DFT results

transition-state theory on PBEsol with r2SCAN+rVV10's prefactor predicts that a single W adatom on a pseudomorphic Ag bilayer on W(110) (remark: not checked against measurements; the adatom is metastable, as it's lower once it enters or rearranges the surface; the added element's arrangement is assumed) has a jump rate per path along the easiest diffusion direction at 25 °C of 64000 s⁻¹, a jump rate per path along the easiest diffusion direction at 100 °C of 2e+06 s⁻¹, a jump rate per path along the easiest diffusion direction at 250 °C of 1e+08 s⁻¹ and a jump rate per path along the easiest diffusion direction at 400 °C of 9.3e+08 s⁻¹.